DFT-r2SCAN run on NaSr2InI2Br4 (P1), at 1 GPa finished: maximum first-shell Br–neighbour separation r_max = 3.342 Å, dilatation ΔV/V = -5.122 %
DFT-r2SCAN run on Sr2OIBr (Ima2), -0.75% biaxial strain in the (100) plane finished: maximum first-shell Br–neighbour separation r_max = 3.169 Å